Simulation summary

Calculations on Sb replacing Y (Sb_Y) in C-type yttria (charge +1, spin 1/2, on the Y site with 6 O at a mean 2.28 Å, about C3 symmetry, nucleus: Y with 6 O at 2.24 to 2.33 Å, 4.01 Å from the atom with the most spin, mean of 3 alike) with PBEsol on HSE06 geometries (remark: this charge is never the stable one; the isotropic part lacks core polarization) yield an isotropic hyperfine constant a of yttrium-89 of -2.73 MHz and a ⁸⁹Y dipolar hyperfine coupling constant T (A∥ = A_iso + 2T) of -0.33 MHz.